Calculated properties

missing Si atom near the interface of SiO$_{2}$ on the polar faces of 4H-SiC, 3.2 Å into the 4H-SiC from interface 1, the Si face, (0001), of 4H-SiC against SiO2, at a site bonded to 4 C by HSE06 (remark: one site in one model; one charge is only metastable; this method missed its lab check) -> vertical level above valence band of 4H-SiC (charge -3 to -4) 3.65 eV, relaxation energy after the vertical transition (charge -3 to -4) 0.40 eV, vertical level above valence band of 4H-SiC (charge -4 to -3) 2.89 eV, relaxation energy after the vertical transition (charge -4 to -3) 0.36 eV, mass-weighted displacement ΔQ between the charge states (-3/-4) 0.8 amu^½ Å